| crystal | system | functional | shortest Cu-Ta distance from the solute [Å] | q_Bader of the Cu solute [e] | atomic volume of the Cu solute (Voronoi) [Å^3] |
|---|---|---|---|---|---|
| Ta(Cu) Σ3 (112)/[11̄0] symmetric tilt grain boundary, bcc Ta host with Cu at the boundary | most favorable segregation site, 1 solute per 0.80 nm² | r²SCAN | 2.75 | -0.81 | 17.5 |